Within SCAN, the (001) ReSTe surface (space group No. 216) (5.1 Å film) (remark: doubtful: it includes the strain energy of another functional's geometry) is found to have a surface energy σ of 0.62 J m⁻².